Calculated properties

According to HSE, a Nb substitutional on Li (NbLi) in ferroelectric lithium tantalate (1 in 8) (remark: doubtful: it includes the strain energy of another functional's geometry) has a substitutional energy of 3.40 eV. According to HISS, TiVMoCo (110) (space group F-43m, no. 216) (6.3 Å film) has a WF of 4.65 eV.